Calculated properties

Task: estimate the HSE06 result for trigonal CaAs₂O₆ (#162).
Answer: smallest vertical energy difference, up to 5 eV, between the electron band and the next band near the conduction band edge in HSE06 1.87 eV

Q: What does HSE06 give for Ba3In2O5F2 (I4/mmm)?
A: The smallest vertical energy difference, up to 5 eV, between the electron band and the next band near the conduction band edge in HSE06 is 1.06 eV.

Task: estimate the HSE06 result for Mg3MoO6 (R-3) (carriers: electrons).
Answer: smallest vertical energy difference, up to 5 eV, between the electron band and the next band near the conduction band edge in HSE06 0.02 eV

Q: What does HSE06 give for monoclinic Ga₃AlN₄ (#6)?
A: The smallest vertical energy difference, up to 5 eV, between the electron band and the next band near the conduction band edge in HSE06 is 2.32 eV.

Task: estimate the HSE06 result for La2MgGeO6 (R-3).
Answer: smallest vertical energy difference, up to 5 eV, between the electron band and the next band near the conduction band edge in HSE06 0.02 eV

Task: estimate the HSE06 result for zircon-type scandium arsenate (#141).
Answer: smallest vertical energy difference, up to 5 eV, between the electron band and the next band near the conduction band edge in HSE06 1.12 eV

Task: estimate the HSE06 result for triclinic Ca₃Ga₄O₉ (#2) (carriers: electrons).
Answer: smallest vertical energy difference, up to 5 eV, between the electron band and the next band near the conduction band edge in HSE06 2.04 eV

Q: What does HSE06 give for orthorhombic strontium zirconate (#63)?
A: The smallest vertical energy difference, up to 5 eV, between the electron band and the next band near the conduction band edge in HSE06 is 0.12 eV.

Task: estimate the HSE06 result for hexagonal InGaO₃ (#194).
Answer: smallest vertical energy difference, up to 5 eV, between the electron band and the next band near the conduction band edge in HSE06 1.89 eV

Task: estimate the HSE06 result for Ba3La4O9 (R3).
Answer: smallest vertical energy difference, up to 5 eV, between the electron band and the next band near the conduction band edge in HSE06 1.06 eV

Task: estimate the HSE06 result for Zn2Al2O5 (R3m).
Answer: smallest vertical energy difference, up to 5 eV, between the electron band and the next band near the conduction band edge in HSE06 1.72 eV

Task: estimate the HSE06 result for orthorhombic silver tantalate (#63).
Answer: smallest vertical energy difference, up to 5 eV, between the electron band and the next band near the conduction band edge in HSE06 0.01 eV

Task: estimate the HSE06 result for Sr2AlNbO6 (Fm-3m).
Answer: smallest vertical energy difference, up to 5 eV, between the electron band and the next band near the conduction band edge in HSE06 0.00 eV

Q: What does HSE06 give for Sr2CaTi3O9 (P4/mmm) (carriers: electrons)?
A: The smallest vertical energy difference, up to 5 eV, between the electron band and the next band near the conduction band edge in HSE06 is 0.00 eV.

Task: estimate the HSE06 result for tetragonal SrLa₂Sc₂O₇ (#139).
Answer: smallest vertical energy difference, up to 5 eV, between the electron band and the next band near the conduction band edge in HSE06 0.63 eV

Task: estimate the HSE06 result for α-gallium nitride.
Answer: smallest vertical energy difference, up to 5 eV, between the electron band and the next band near the conduction band edge in HSE06 2.40 eV